Simulation summary

## Hf4Zn3SnO12 (No. 204)
HSE06@PBE results
calculated energy gap: 4.83 eV

## ordered Cs0.5K0.5Br (No. 123)
DFT (PBE) results
remark: doubtful: the cell and its end members may not have kept one structure
mixing energy relative to KBr and CsBr in the Pm-3m structure: 25.06 meV/atom

## ordered Sn0.5Ge0.5S2 (No. 10)
DFT (r2SCAN) results
hole effective mass (harmonic mean over directions): 1.032 mₑ

## InGaAsBi (R3m)
DFT-LDA results
calculated energy gap: 0.00 eV

## Zr3CN2(001) surface (No. 139), t_film = 20.9 Å
PET-OMat-S (machine-learned potential) results
E_surf: 0.97 J/m2

## Ag (silver), thin (0001)-oriented layer, approx. thickness 10 Å, Au instead of the outermost Ag
DFT (PBE) results
remark: doubtful
density of states within about 0.2 eV of the Fermi energy: 0.281 states/eV per atom

## NaAuF4 (sodium tetrafluoroaurate) (No. 140), neutral F_i, 24-site supercell
PBE+D3 results
net spin magnetization integrated over the cell: 0.965 Bohr magnetons
largest atomic spin magnetic moment: 0.324 Bohr magnetons

## Mo2WSe6 (No. 8), S_Se (site 4 of 6), 1 out of 18
hybrid DFT (HSE06) results
calculated width of the largest electronic gap close to EF: 1.286 eV
calculated energy separation between the highest filled and lowest empty states: 1.286 eV

## NiRuSi4(101) surface (No. 123), t_film = 12.8 Å
DFT (PBE) results
work function: 4.96 eV

## Cu3NbSeS3 (R3m)
hybrid DFT (HSE06) results
remark: doubtful: it includes the strain energy of another functional's geometry
mixing energy relative to Cu3NbS4 and Cu3NbSe4 in the P-43m structure: -1.959 meV/atom

## Ni3PdCo3Fe (No. 99)
DFT (PBE) results
volume per atom: 11.6 Å^3/atom

## AgCrS2 (silver chromium disulfide) (No. 160), (11-20) face, t_film = 3.5 Å
DFT (PBEsol) results
E_surf: 0.53 J/m2